First-principles data

Ta3Ti2Ge3 (P63/mcm) by DFT (r2SCAN) -> density of states at the Fermi level 0.87 per eV per atom
Zr3Co7Cu2 (R-3m) by DFT (r2SCAN) -> density of states at the Fermi level 0.59 per eV per atom
CuPtCa2 (Amm2) by DFT (r2SCAN) -> density of states at the Fermi level 0.33 per eV per atom
Pt2RaO6 (P-31m) by DFT (r2SCAN) -> density of states at the Fermi level 0.088 per eV per atom
Ba2AgO (P21/c) by r²SCAN+rVV10 -> density of states at the Fermi level 0.53 per eV per atom
CoNb6As2 (P-62m) by DFT (r2SCAN) -> density of states at the Fermi level 0.83 per eV per atom
CrV11B8 (P2/m) by DFT (r2SCAN) -> density of states at the Fermi level 0.24 per eV per atom
CoNpGe2 (Cmcm) by DFT (r2SCAN) -> density of states at the Fermi level 0.57 per eV per atom
Ni12Pd2Si7 (P-6) by DFT (r2SCAN) -> density of states at the Fermi level 0.33 per eV per atom
PdCaBa (Pmma) by r²SCAN+rVV10 -> density of states at the Fermi level 0.29 per eV per atom
Ag2ZnGa2 (Cmc21) by DFT (r2SCAN) -> density of states at the Fermi level 0.23 per eV per atom
IrK2Cs3O6 (C2/m) by DFT (r2SCAN) -> density of states at the Fermi level 0.50 per eV per atom
Pt3RhNi6 (P21/m) by DFT (r2SCAN) -> density of states at the Fermi level 1.03 per eV per atom
Cu3Pd4La2 (Cmce) by DFT (r2SCAN) -> density of states at the Fermi level 0.38 per eV per atom
Pt4La2GeSi3 (P-4m2) by DFT (r2SCAN) -> density of states at the Fermi level 0.48 per eV per atom
Ir3Mn2La (P6/mmm) by DFT (r2SCAN) -> density of states at the Fermi level 0.57 per eV per atom